Calculated properties

With r2SCAN+rVV10, we obtain for Ta on Mg's site in MgZnSe2 (P-4m2) (an ordered alloy) a distance from the Ta atom to its nearest neighbour, Se (charge +3) of 2.42 Å, a displacement of the Ta atom from the lattice site (charge +3) of 0.01 Å, a distance from the Ta atom to its nearest neighbour, Se (charge +2) of 2.47 Å, a displacement of the Ta atom from the lattice site (charge +2) of 0.00 Å, a distance from the Ta atom to its nearest neighbour, Se (charge +1) of 2.53 Å and a displacement of the Ta atom from the lattice site (charge +1) of 0.01 Å.
With DD-RSH-CAM, we obtain for an interstitial tantalum atom in cristobalite-like germanium diselenide (I-42d) a distance from the Ta atom to its nearest neighbour, Se (charge -4) of 2.48 Å and a distance from the Ta atom to its nearest neighbour, Se (charge -5) of 2.31 Å.